Simulation summary

* a Si dangling bond (backed by three C) with added S near the interface of nitrided SiO2 on the polar faces of 4H-SiC, 0.7 Å into the 4H-SiC from interface 1, the Si face, (0001), of 4H-SiC against nitrided SiO2: HSE (remark: one site in one model; shallow levels aren't counted; a lower structure may be missing; the passivant also bonds to other atoms; its depth differs with its charge) trap charge state in equilibrium with E_F at E_v of 4H-SiC 1 e, equilibrium charge state at E_F = E_C in 4H-SiC -1 e